aqueous cleavage of the Si-Si bond of SiH(OH)-SiH2 in the ring SiH(OH)(SiH2)3 (a cluster model of amorphous silicon) by water, direct mechanism in pure water, no adduct, 3 extra explicit H2O; DLPNO-CCSD(T)/CBS//B3LYP-D4 plus ωB97M-V/SMD solvation (remark: this method missed its lab check; the change with temperature is unreliable); log10 of the per-bond transition state theory rate in s⁻¹ at 80 °C in pure H2O 0.4; log10 of the per-bond transition state theory rate in s⁻¹ at 160 °C in pure H2O 1.3
1L-GeS in the SnS-type phase, at -1% biaxial strain, uniform polarization reversal at fixed lattice, at the transition state; r²SCAN+rVV10 (remark: not checked against measurements); minimum Ge–S distance for 5-fold coordinated Ge 2.33 Å; longest Ge-S distance for 5-coordinate Ge 3.34 Å
Mo(110) with 0.9 F per nm² on its terrace, etch step *MoO2F + *F → MoO2F2(g) (the Mo is an adatom, and takes F from the terrace), 1.12 nm² cell; transition-state theory on rev-vdW-DF2//r²SCAN+rVV10 (remark: not checked against measurements; the products lie above the transition state); decimal logarithm of the rate constant for surmounting the barrier (s⁻¹) at T = 25 °C 0.6; decimal logarithm of the rate constant for surmounting the barrier (s⁻¹) at T = 250 °C 5.7; decimal logarithm of the rate constant for surmounting the barrier (s⁻¹) at T = 600 °C 8.4
protolytic elimination of H<sub>2</sub> from SiH<sub>3</sub>N(CH<sub>3</sub>)<sub>2</sub> + HI to form SiH<sub>2</sub>IN(CH<sub>3</sub>)<sub>2</sub> in the gas phase; transition-state theory with Eckart tunneling on CCSD(T)//ωB97X-D3(BJ) (remark: the same calculation in ωB97M-V missed its lab check on rates; its basis overbinds saddles with such heavy atoms, so the barrier is probably too low); log10 of the high-pressure-limit rate constant (cm³ molecule⁻¹ s⁻¹) at 100 °C -29.6; log10 of the high-pressure-limit rate constant (cm³ molecule⁻¹ s⁻¹) at 200 °C -26.2; log10 of the high-pressure-limit rate constant (cm³ molecule⁻¹ s⁻¹) at 300 °C -23.9; log10 of the high-pressure-limit rate constant (cm³ molecule⁻¹ s⁻¹) at 400 °C -22.3
gaseous TaCl4(OSiH3); PBE0-D3(BJ); electric dipole moment 2.75 D; highest occupied molecular orbital (HOMO) energy -8.75 eV; computed energy difference between the LUMO and the HOMO 5.41 eV; ZPE correction to the electronic energy 90.8 kJ mol⁻¹; standard absolute molar entropy, 298 K 464 J/(mol K); harmonic IR peak position of the most intense band 924 1/cm
Rh in Fm-3m, Ni on Rh's site; optB86b-vdW on r²SCAN geometries (remark: not checked against measurements); Ni defect formation energy (reference: elemental bulk Ni) 0.26 eV
polar Pca2₁ Hf<sub>0.5</sub>Zr<sub>0.5</sub>O<sub>2</sub> with cation-site fractions of 12.5% La and 12.5% Nb, at zero stress, one Hf<sub>12</sub>Zr<sub>12</sub>La<sub>4</sub>Nb<sub>4</sub>O<sub>64</sub> SQS realization, spatially uniform switching, roles of polar and spacer layers exchanged; r²SCAN+rVV10 (remark: not checked against measurements); energy barrier for polarization reversal 14.1 meV per formula unit; E<sub>reversed</sub> − E<sub>initial</sub> (dopants fixed in place) -15.8 meV per formula unit; P<sub>sp</sub> (half the switching charge along c) 48.8 μC/cm²
gas-phase reaction CoCp(CO)2 + SiH(NH2)3 → CoH(CO)2 + Si(NH2)3(cyclo[CHCHCHCHCH]), second reactant: a molecular model of a hydride on nitride; surface modeled: silicon nitride; ωB97M-V//ωB97X-D3(BJ) (remark: not checked against measurements); ΔH<sub>rxn</sub> at 298 K 174.4 kJ mol⁻¹; reaction Gibbs energy Δ<sub>r</sub>G at 100 °C and 1 bar 156.9 kJ mol⁻¹; reaction Gibbs energy Δ<sub>r</sub>G at 200 °C and 1 bar 152.0 kJ mol⁻¹; reaction Gibbs energy Δ<sub>r</sub>G at 300 °C and 1 bar 146.9 kJ mol⁻¹; reaction Gibbs energy Δ<sub>r</sub>G at 400 °C and 1 bar 141.7 kJ mol⁻¹
amorphous phase of In-Ga-Zn-O with 1:3:6 cation stoichiometry, O atom (bonded to 1 In, 1 Ga and 2 Zn; 2.42 Å from the defect) at interstitial H (charge -1; as H on metal; nearest metals Zn at 1.6 Å, Zn at 1.7 Å, Ga at 2.3 Å, Zn at 2.8 Å and In at 3.1 Å); r²SCAN (remark: not checked against measurements; a learned potential made the glass; usually not the lowest form at this charge; without the cell's charged background, about 0.2 eV higher per unit of positive charge; with the core hole its sign may differ); initial-state chemical shift of the O 1s binding energy from its mean in the defect-free film 0.24 eV; ΔE<sub>B</sub>(O 1s, initial state) with respect to the same site in the defect-free cell -0.32 eV
the reaction CH2C(C)CCHCHC* → CCHCHC* + CH2CC* on Ru(0001); r²SCAN+rVV10//rev-vdW-DF2 (remark: not checked against measurements); surface reaction energy ΔE, each adsorbate in its own cell -0.38 eV
bare silicon (001) surface with a 2×1 reconstruction, band of the wag of SiH2 bonded to Si (mixed with the wag of H bonded to two Si; one mode per cell) at the reacting site after the step Si2H6(g) → Si2H5* + H* (at the two atoms of one dimer (bare Si and bare Si)), in-plane cell area of 2.4 nm²; rev-vdW-DF2 (remark: not checked against measurements; the product may have lower forms); out-of-plane IR intensity per cell 20 km/mol
the gas-phase reaction SiCl(CH3)3 + cyclo[CH2SiH2CH2SiH2] → Si(CH3)3(CH2SiH2CH2SiH2Cl), second reactant: a molecular model of a carbosilane ring of two Si; surface modeled: a low-k organosilicate; transition-state theory with Eckart tunneling on PBE0-D3(BJ)//ωB97X-D3(BJ) (remark: not checked against measurements; another of the model's groups binds in the highest saddle, which may lie too low); log10 of the high-pressure-limit rate constant (cm³ molecule⁻¹ s⁻¹) at 100 °C -42.5; log10 of the high-pressure-limit rate constant (cm³ molecule⁻¹ s⁻¹) at 200 °C -36.8; log10 of the high-pressure-limit rate constant (cm³ molecule⁻¹ s⁻¹) at 300 °C -33.0; log10 of the high-pressure-limit rate constant (cm³ molecule⁻¹ s⁻¹) at 400 °C -30.4
Nb in Im-3m, free-standing 2.97 nm thick (111) film, 31 atomic layers; RPBE on rescaled r²SCAN geometries (remark: a slightly lower magnetic state may exist); density of states at the Fermi level 1.43 states/(eV atom)
S adsorbed on clean Ni(111), coverage 9.6 nm⁻², surface area of 0.62 nm² per cell; rev-vdW-DF2//r²SCAN+rVV10 (remark: a rebuilt layer, which a real surface needn't reach; its electronic state is in doubt; r2SCAN+rVV10 missed its lab check on level shifts); WF 5.08 eV; work function change relative to the unmodified surface -0.27 eV
a-SiO<sub>2</sub> surface with OH coverage of 4.1 nm⁻², etch step (*O)SiF3 + MeOH(g) → *OH + SiF3(OCH3)(g) (MeOH breaking the last Si-O back bond; once the site has reacted with 2 HF), four-coordinate Si site, Si-F = 1.56/1.57/1.57 Å and Si-O = 1.60 Å in the initial state, 1.60 Å bond dissociates, 1.45 nm² periodic cell; HSE06-D3(BJ)//r²SCAN+rVV10 with a CCSD(T) cluster correction (remark: not checked against measurements; a better way to the gas may need less; one patch of a glass that a learned potential made; one site of one small amorphous model; the surface is metastable, as it has a lower form); energy required to desorb the volatile reaction product 0.66 eV
wurtzite Ga0.75Sc0.25N with La on 16.7% of the cation sites, stress-free, one quasi-random Ga28Sc12La8N48 cell; PBEsol (remark: not checked against measurements); static k value perpendicular to the c-axis at fixed strain 14.58; static dielectric constant parallel to c at constant strain, ε<sub>∥</sub>^S 18.08
a Si dangling bond (backed by three C) near the interface of SiO2 on the polar faces of 4H-SiC (model 3), 0.6 Å into the 4H-SiC from interface 1, the Si face, (0001), of 4H-SiC against SiO2, total charge +1, reaction: Si-H + H on an anion → bare Si + H2; r²SCAN (remark: one path at one site in one model; the reactants have a lower arrangement; the same calculation in HSE06 missed its lab check); activation energy of the forward reaction 0.72 eV; reaction energy ΔE<sub>r</sub> (E<sub>FS</sub> − E<sub>IS</sub>) 0.25 eV
eta-AuSn4 in Ccce, r2SCAN structure, axes c < a < b; r²SCAN+SOC; Sharvin conductance per unit area through the (111) plane 0.485 ×10¹⁵ S/m²
a-InGaZnO<sub>4</sub>, O atom (bonded to 2 In and 1 Ga; to 2 In, 1 Ga and 1 Zn without the defect; 2.77 Å from the defect) at interstitial H (charge +1; as a hydroxyl; nearest metals Ga at 2.5 Å, In at 2.6 Å, In at 2.7 Å, In at 2.9 Å and Ga at 2.9 Å); r²SCAN (remark: not checked against measurements; a learned potential made the glass; includes a lasting rearrangement of the glass; without the cell's charged background, about 0.2 eV higher per unit of positive charge; with the core hole its sign may differ); initial-state chemical shift of the O 1s binding energy from its mean in the defect-free film -0.11 eV; ΔE<sub>B</sub>(O 1s, initial state) with respect to the same site in the defect-free cell -0.08 eV
gas-phase reaction MoCl5 + Si(O)(OSiH3)2 → Mo(OSiCl(OSiH3)2)Cl4, second reactant: a molecular model of a silanone, which is an Si=O; surface modeled: silica; ωB97X-D3(BJ); reaction entropy change ΔS at 298 K and a pressure of 1 bar -199.1 J/(mol K); ZPE correction to ΔH<sub>rxn</sub> 7.4 kJ mol⁻¹
gas-phase dissociative electron attachment e⁻ + InMe(NEt2) → InMe + NEt2⁻; ωB97M-V//ωB97X-D3(BJ) (remark: not checked against measurements); thermodynamic threshold energy at 0 K 0.36 eV
boron nitride in F-43m, CTB on (111), rotational twin, free-electron concentration 10×10²⁰ cm⁻³; r²SCAN; excess volume per unit fault area, ΔV/A 0.019 Å
Ta in place of one Si atom 2.5 Å below the Si-terminated tetragonal WSi2(112) surface; RPBE on rescaled rev-vdW-DF2 geometries (remark: the same calculation in rev-vdW-DF2 missed its lab check on pure metals); E<sub>f</sub>(Ta_Si) with respect to solid Ta and Si 1.24 eV; energy of segregation from the corresponding site 4.4 Å deep to this site (negative if favorable) -0.28 eV
S diffusion along the Σ5(310)[001] STGB in fcc Ag; RPBE (remark: the same calculation in r2SCAN missed its lab check); energy difference between substitutional S and the most stable state of S there 0.00 eV; relative stability of the S_Ag–V_Ag pair (energy above the most stable S state there) 0.29 eV; relative energy of the S interstitial or interstitialcy, referenced to the most stable S state there 0.13 eV
an isolated pair of neutral Li and Ba atoms, lowest electronic state found, the interaction energy over the bare nuclei's repulsion; scalar-relativistic r²SCAN (remark: not checked against measurements); screening function φ(0.1 Å) 0.459; screening function φ(0.125 Å) 0.397; screening function φ(0.15 Å) 0.349; screening function φ(0.2 Å) 0.274; screening function φ(0.25 Å) 0.216; screening function φ(0.3 Å) 0.172
amorphous In-Ga oxide (In:Ga = 3:1), O atom (neighbours In at 1.99 Å (which has 4 O), In at 2.05 Å (5 O), In at 2.13 Å (6 O); 2.01 Å from the defect) at an O vacancy (charge +2; the missing O was bonded to 3 In; nearest metals In at 2.2 Å, In at 2.3 Å, In at 2.3 Å, In at 3.6 Å and In at 3.6 Å); r²SCAN (remark: such values missed their lab check; a learned potential made the glass); NQCC C_Q for ¹⁷O 5.63 MHz; asymmetry η<sub>Q</sub> of the quadrupole coupling tensor 0.35
native oxide of tungsten, modeled as amorphous WO<sub>3</sub> with 4.1 OH per nm², full inhibitor layer of ethanol (bound by EtOH + OH* → C2H5O* + H2O), surface cell area 1.46 nm², 3.4 molecules nm⁻²; r²SCAN+rVV10 (remark: another form might fill its gaps; one patch of a glass that a learned potential made; this layer may not form); highest occupied Kohn-Sham eigenvalue of the slab, measured from the vacuum level -6.83 eV; lowest unoccupied level of the slab relative to vacuum -4.09 eV
4H-silicon carbide, migration of the cobalt interstitial, path: the lowest for long-range travel within one plane, charge 0; PBEsol (remark: the supercell may bias an open shell's anisotropy; not checked against measurements); biaxial strain sensitivity of the activation energy for migration, (001) plane, tension positive -172 meV/%; lowest (signed) strain coefficient of the migration energy among orientations, under uniaxial tension along [100] -117 meV/%; upper limit over orientations of the slope of hopping barrier versus tensile strain, uniaxial loading along [100] -4 meV/%
aqueous cleavage of the Si-O bond of Si(CH3)3-OSi(OH)3 (a cluster model of a silylated oxide or low-k film) by acid hydrolysis with H3O⁺, adduct-free direct pathway, 1 M etchant, 3 added explicit waters; ωB97M-V/C-PCM//B3LYP-D4 (remark: this method missed its lab check; the change with temperature is unreliable; probably too high, as the hydronium must stay beside the bond); log10 of the Eyring rate constant per bond (s⁻¹) at 80 °C and 1 M etchant -2.4; log10 of the Eyring rate constant per bond (s⁻¹) at 160 °C and 1 M etchant -1.3
[MoO<sub>4</sub>]2- (solvent: water), tetrahedrally coordinated, S = 0 state; B3LYP-D4/C-PCM with no outer waters; zero-point energy correction 28.4 kJ mol⁻¹; harmonic vibrational frequency for symmetric stretching of the bonds to molybdenum 895 1/cm; co-ordination number of the molybdenum centre 4
gas-phase DI channel e⁻ + TeO<sub>2</sub>Cl → 2e⁻ + TeO<sub>2</sub>⁺ + Cl; r²SCAN-D4//ωB97X-D3(BJ) (remark: not checked against measurements); thermodynamic threshold energy at 0 K 12.05 eV
single gas-phase pair of neutral Al and Tc atoms, lowest unrestricted SCF solution located; scalar-relativistic CCSD(T) (remark: less sure, as one determinant describes the pair poorly; unlike r2SCAN's); net unpaired electron count at an internuclear distance of 1.5 Å 2